Simulation summary

RhTaB3 (space group No. 63)
functional: r2SCAN
nearest neighbours (B–B): 1.80 Å
nearest neighbours (Rh–B): 2.19 Å
nearest neighbours (Ta–B): 2.43 Å

NiDy2As2 (space group No. 194)
functional: r2SCAN
nearest neighbours (Ni–As): 2.35 Å
nearest neighbours (Dy–As): 2.88 Å

Rb2SnI6O18 (space group No. 148)
functional: r2SCAN
nearest neighbours (I–O): 1.80 Å
nearest neighbours (Sn–O): 2.05 Å
nearest neighbours (Rb–O): 2.97 Å

Li4SmTm3Te8 (space group R-3m)
functional: r2SCAN+rVV10
nearest neighbours (Li–Te): 2.98 Å
nearest neighbours (Tm–Te): 3.04 Å
nearest neighbours (Sm–Te): 3.10 Å

NiCa2SrBa (space group No. 123)
functional: r2SCAN
nearest neighbours (Ca–Ni): 2.89 Å
nearest neighbours (Ba–Ni): 3.01 Å
nearest neighbours (Ba–Sr): 4.08 Å

SnAg4F10 (space group No. 87)
functional: r2SCAN
nearest neighbours (Sn–F): 2.11 Å
nearest neighbours (Ag–F): 2.29 Å

ZrInNaBr6 (space group No. 163)
functional: r2SCAN+rVV10
nearest neighbours (Zr–Br): 2.64 Å
nearest neighbours (Na–Br): 2.91 Å
nearest neighbours (In–Br): 3.20 Å

IrRhVMg (space group No. 216)
functional: r2SCAN
nearest neighbours (Mg–Ir): 2.63 Å
nearest neighbours (Mg–Rh): 2.63 Å
nearest neighbours (V–Rh): 2.63 Å

Ce2PI2 (space group P-3m1)
functional: r2SCAN+rVV10
nearest neighbours (Ce–P): 2.93 Å
nearest neighbours (Ce–I): 3.24 Å

Ba6P2SBr2 (space group No. 12)
functional: r2SCAN+rVV10
nearest neighbours (Ba–P): 3.15 Å
nearest neighbours (Ba–S): 3.17 Å
nearest neighbours (Ba–Br): 3.40 Å

Zr5Sn3Te (space group P63/mcm)
functional: r2SCAN
nearest neighbours (Zr–Te): 2.88 Å
nearest neighbours (Zr–Sn): 2.90 Å
nearest neighbours (Zr–Zr): 3.06 Å

In2Cu (space group No. 15)
functional: r2SCAN
nearest neighbours (Cu–Cu): 2.67 Å
nearest neighbours (Cu–In): 2.80 Å